At the DFT (r2SCAN) level, Lu₁₅ScO₂₄ [C2, monoclinic] shows a Lu phonon band center of 143 cm-1, a Sc phonon band center of 279 cm-1 and an O phonon band center of 426 cm-1.
According to DFT (r2SCAN), ScAuGe [P6₃mc, hexagonal] has a DOS-weighted average phonon frequency ω_av of 148 cm-1, a Θ_D from the first moment of the phonon DOS of 285 K, a max. phononic bandgap width of 25 cm-1, a phonon zero-point energy E_ZP of 27.6 meV/atom and a constant-volume specific heat (Cv, 298 K) of 0.226 J g⁻¹ K⁻¹.
According to DFT (r2SCAN), Na2SrMg(PO4)2 [C2/c] (remark: without LO-TO splitting) has an ω_max(Γ) of 1175 cm-1.
At the r2SCAN+rVV10 level, YInSe₃ [P3m1, trigonal] shows an Y phonon band center of 145 cm-1, an In phonon band center of 123 cm-1 and a Se phonon band center of 139 cm-1.
At the DFT (r2SCAN) level, EuTiO₃Cl [C2/m, monoclinic] (at 600 K) shows a phonon frequency at which cumulative κ_lat reaches 50% of the total of 59 cm-1 and a phonon frequency at which cumulative κ_lat reaches 90% of the total of 293 cm-1.
According to DFT (r2SCAN), hexagonal lithium zinc antimonide has a largest linear electro-optic coefficient of 6.81 pm/V, a (n³r)_max of 405 pm/V and a maximum electro-optic figure of merit n³r/ε (ε along the field) of 13.4 pm/V.
At the DFT (r2SCAN) level, BaZnSiO₄ (barium zinc orthosilicate) [P6₃, hexagonal] shows a powder SHG coefficient of 0.47 pm/V, a maximum second-order NLO coefficient d for co-polarized fundamental and SH waves of 0.75 pm/V and a Miller δ of 0.058 pm/V.
At the HSE06+SOC level, p-type conduction in Ge₃SeS₂ [P2₁/m, monoclinic] shows a Seebeck coefficient S at T = 300 K and doping concentration 1e+18 cm⁻³ of 475 μV K⁻¹, a Seebeck coefficient S at T = 300 K and doping concentration 1e+19 cm⁻³ of 279 μV K⁻¹, a Seebeck coefficient S at T = 300 K and doping concentration 1e+20 cm⁻³ of 105 μV K⁻¹ and a Seebeck coefficient S at T = 300 K and doping concentration 1e+21 cm⁻³ of 30 μV K⁻¹.